{"formula": "amorphous Ga2O3", "case": "Ga atom (bonded to 4 O; to 5 O without the defect; 3.19 Å from the defect) at interstitial H (charge -1; as H on metal; nearest metals Ga at 1.7 Å, Ga at 1.8 Å, Ga at 2.6 Å, Ga at 3.2 Å and Ga at 3.4 Å)", "xc": "LAK on r2SCAN geometries", "remark": "such values missed their lab check; a learned potential made the glass; usually not the lowest form at this charge; the sign means little, as η is near 1", "NQCC C_Q for Ga-71 [MHz]": 18.3}